Calculated properties

Q: What does r2SCAN+rVV10//rev-vdW-DF2 give for the reaction CH2* + O* → CH* + OH* on the Ru(10-15) surface (remark: the same calculation in rev-vdW-DF2 missed its lab check)?
A: The reaction barrier referenced to the separately adsorbed reactants is 1.49 eV.